- cristobalite-like germanium diselenide (I-42d), carbon-for-germanium substitution (CGe): r²SCAN+rVV10 minimum C–Se interatomic distance in charge state 0 1.98 Å, distance of the C atom from the lattice site, charge 0 0.03 Å, minimum C–Se interatomic distance in charge state -2 1.99 Å, distance of the C atom from the lattice site, charge -2 0.02 Å